CaP$_{4}$Si$_{2}$Sr (space group I$\bar{4}$) was studied in r²SCAN, where its frequency of the most intense IR-active phonon equals 499 cm-1, its infrared intensity I$_{IR}$ of the strongest IR-active phonon equals 1686 km/mol, its sum of IR intensities equals 4387 km/mol and its highest infrared-active longitudinal optical mode frequency equals 534 cm-1.
Within r²SCAN+rVV10 and r²SCAN, BaF$_{8}$Sn$_{2}$Zn (space group P$\bar{1}$) is found to have a frequency of the most intense IR-active phonon of 343 cm-1, an infrared intensity I$_{IR}$ of the strongest IR-active phonon of 442 km/mol, a sum of IR intensities of 3756 km/mol and a highest infrared-active longitudinal optical mode frequency of 477 cm-1.
Cs$_{2}$F$_{7}$Pa (space group C2/c) was studied in r²SCAN, where its frequency of the most intense IR-active phonon equals 410 cm-1, its infrared intensity I$_{IR}$ of the strongest IR-active phonon equals 698 km/mol, its sum of IR intensities equals 2689 km/mol and its highest infrared-active longitudinal optical mode frequency equals 539 cm-1.
Within r²SCAN, MgZn2O3 (space group Imm2) is found to have a frequency of the most intense IR-active phonon of 445 cm-1, an infrared intensity I$_{IR}$ of the strongest IR-active phonon of 786 km/mol, a sum of IR intensities of 2976 km/mol and a highest infrared-active longitudinal optical mode frequency of 638 cm-1.
SSeSn$_{2}$ (space group Pmc2$_{1}$) was studied in r²SCAN+rVV10 and r²SCAN, where its frequency of the most intense IR-active phonon equals 130 cm-1, its infrared intensity I$_{IR}$ of the strongest IR-active phonon equals 500 km/mol, its sum of IR intensities equals 2247 km/mol and its highest infrared-active longitudinal optical mode frequency equals 279 cm-1.
Bi2AlSe2BrCl4 (space group P-1) was studied in r²SCAN+rVV10 and r²SCAN, where its frequency of the most intense IR-active phonon equals 512 cm-1, its infrared intensity I$_{IR}$ of the strongest IR-active phonon equals 685 km/mol, its sum of IR intensities equals 2571 km/mol and its highest infrared-active longitudinal optical mode frequency equals 541 cm-1.
Within r²SCAN+U and HSE06, LaO$_{6}$Ti$_{2}$Y (space group Pmc2$_{1}$) is found to have a frequency of the most intense IR-active phonon of 350 cm-1, an infrared intensity I$_{IR}$ of the strongest IR-active phonon of 1360 km/mol, a sum of IR intensities of 10534 km/mol and a highest infrared-active longitudinal optical mode frequency of 688 cm-1.
Within r²SCAN, aluminum monoxycarbide (Al$_{2}$CO) (space group I$\bar{4}$2d) is found to have a frequency of the most intense IR-active phonon of 476 cm-1, an infrared intensity I$_{IR}$ of the strongest IR-active phonon of 1211 km/mol, a sum of IR intensities of 4301 km/mol and a highest infrared-active longitudinal optical mode frequency of 944 cm-1.
Within r²SCAN, MgPtO3 (space group R3c) is found to have a frequency of the most intense IR-active phonon of 614 cm-1, an infrared intensity I$_{IR}$ of the strongest IR-active phonon of 881 km/mol, a sum of IR intensities of 2831 km/mol and a highest infrared-active longitudinal optical mode frequency of 679 cm-1.
Within r²SCAN, Sr2InF7 (space group P21/c) is found to have a frequency of the most intense IR-active phonon of 251 cm-1, an infrared intensity I$_{IR}$ of the strongest IR-active phonon of 315 km/mol, a sum of IR intensities of 2165 km/mol and a highest infrared-active longitudinal optical mode frequency of 481 cm-1.
Ba2CrSnO6 (space group I4/mmm) was studied in r²SCAN+U and PBEsol+U, where its frequency of the most intense IR-active phonon equals 227 cm-1, its infrared intensity I$_{IR}$ of the strongest IR-active phonon equals 5954 km/mol, its sum of IR intensities equals 13083 km/mol and its highest infrared-active longitudinal optical mode frequency equals 657 cm-1.
Co$_{3}$Mg$_{2}$O$_{8}$ (space group P6$_{3}$mc) was studied in r²SCAN+U and HSE06, where its frequency of the most intense IR-active phonon equals 537 cm-1, its infrared intensity I$_{IR}$ of the strongest IR-active phonon equals 3482 km/mol, its sum of IR intensities equals 9726 km/mol and its highest infrared-active longitudinal optical mode frequency equals 766 cm-1.
Pt$_{4}$S$_{3}$Se (space group P$\bar{4}$m2) was studied in r²SCAN, where its frequency of the most intense IR-active phonon equals 104 cm-1, its infrared intensity I$_{IR}$ of the strongest IR-active phonon equals 97.1 km/mol, its sum of IR intensities equals 221 km/mol and its highest infrared-active longitudinal optical mode frequency equals 460 cm-1.
MnPd3O6 (space group Cmmm) was studied in PBEsol+U, where its frequency of the most intense IR-active phonon equals 592 cm-1, its infrared intensity I$_{IR}$ of the strongest IR-active phonon equals 1715 km/mol, its sum of IR intensities equals 3915 km/mol and its highest infrared-active longitudinal optical mode frequency equals 702 cm-1.
Within r²SCAN+U and HSE06, CaF$_{5}$V (space group C2/c) is found to have a frequency of the most intense IR-active phonon of 545 cm-1, an infrared intensity I$_{IR}$ of the strongest IR-active phonon of 772 km/mol, a sum of IR intensities of 2471 km/mol and a highest infrared-active longitudinal optical mode frequency of 706 cm-1.
Within r²SCAN+U and HSE06, BaMn$_{2}$O$_{5}$Sr (space group P4/mmm) is found to have a frequency of the most intense IR-active phonon of 329 cm-1, an infrared intensity I$_{IR}$ of the strongest IR-active phonon of 4322 km/mol, a sum of IR intensities of 9538 km/mol and a highest infrared-active longitudinal optical mode frequency of 703 cm-1.